Sr2Zn5Sn3 intermetallic in Cmm2, Ba substitutional on Sr (BaSr) (next to 4 Sn and 12 Zn), 1/6 substitution by r²SCAN+SOC -> near-Fermi-level density of states (DOS, window half-width ≈ 0.4 eV) 0.264 states/eV per atom
LaPd2Al2 intermetallic in P4/nmm by HISS -> near-Fermi-level density of states (DOS, window half-width ≈ 0.4 eV) 0.571 states/eV per atom
Ag7Cu intermetallic in Fm-3m, Zn substitutional on Cu (ZnCu), 1/4 substitution by PBEsol -> near-Fermi-level density of states (DOS, window half-width ≈ 0.4 eV) 0.274 states/eV per atom
Ca2Zn4InGa3 intermetallic in C222, Sn substitutional on Zn (SnZn) (site 1 of 3), 1/12 substitution by optB88-vdW -> near-Fermi-level density of states (DOS, window half-width ≈ 0.4 eV) 0.308 states/eV per atom
TaSe2 in P-6m2, Bi substituting for Se (site 3 of 4), 1 in 24 by LDA -> near-Fermi-level density of states (DOS, window half-width ≈ 0.4 eV) 0.695 states/eV per atom
BaAg2Sn2 intermetallic in I4/mmm, La substitutional on Ba (LaBa), 1/5 substitution by r²SCAN -> near-Fermi-level density of states (DOS, window half-width ≈ 0.4 eV) 0.359 states/eV per atom
ZrCu9In2 in R-3m, neutral Cu vacancy (site 2 of 3), 36-atom cell by r²SCAN -> near-Fermi-level density of states (DOS, window half-width ≈ 0.4 eV) 0.456 states/eV per atom
TaPt4Zn3 intermetallic in P4/mmm, neutral Pt antisite on the Zn site (PtZn) (site 2 of 2), 32 atoms per supercell by HISS -> near-Fermi-level density of states (DOS, window half-width ≈ 0.4 eV) 0.275 states/eV per atom
CsCl-type ruthenium aluminide by HISS -> near-Fermi-level density of states (DOS, window half-width ≈ 0.4 eV) 0.545 states/eV per atom
Cu5In in P-62m, Cd substituting for In, 1 in 6 by r²SCAN+SOC -> near-Fermi-level density of states (DOS, window half-width ≈ 0.4 eV) 0.256 states/eV per atom
Ti5Al11 in P4mm, neutral Ti-on-Al antisite (site 1 of 7), 32-atom cell by optB86b-vdW -> near-Fermi-level density of states (DOS, window half-width ≈ 0.4 eV) 0.559 states/eV per atom
PtHfSe2Te2 in P-3m1 by r²SCAN+rVV10 -> near-Fermi-level density of states (DOS, window half-width ≈ 0.4 eV) 0.168 states/eV per atom
zirconium aluminum antimonide (Zr5AlSb3) in P63/mcm, Sn substitutional on Al (SnAl), 1/4 substitution by HSE06 -> near-Fermi-level density of states (DOS, window half-width ≈ 0.4 eV) 0.368 states/eV per atom
Co6Ni3Cu in Amm2, neutral Co vacancy (next to 7 Co, 1 Cu and 4 Ni), 30-atom cell by HSE06 -> near-Fermi-level density of states (DOS, window half-width ≈ 0.4 eV) 0.265 states/eV per atom, spin polarisation in the vicinity of the Fermi level -20.68 %, net magnetic moment of the simulation cell (spin only) 40.68 μB, largest local magnetic moment (spin contribution) 2.203 μB
scandium vanadium oxide (Sc3VO6) in R-3 by PBEsol -> near-Fermi-level density of states (DOS, window half-width ≈ 0.4 eV) 0.380 states/eV per atom, spin polarisation in the vicinity of the Fermi level 99.98 %, largest local magnetic moment (spin contribution) 1.588 μB
CrCuAl intermetallic in P4/nmm, Cd substitutional on Al (CdAl), 1/8 substitution by optB86b-vdW -> near-Fermi-level density of states (DOS, window half-width ≈ 0.4 eV) 0.477 states/eV per atom